Simulation summary

Within PBEsol, Mn2Sr3O8 (space group No. 166) is found to have a polycrystalline shear wave velocity of 2.829 km/s and a Debye temperature (elastic) of 396.5 K. Ti4MoWAl6 (space group C2/m) was studied in PET-OMAD-S (machine-learned potential), where its polycrystalline shear wave velocity equals 3.510 km/s and its Debye temperature (elastic) equals 467.7 K.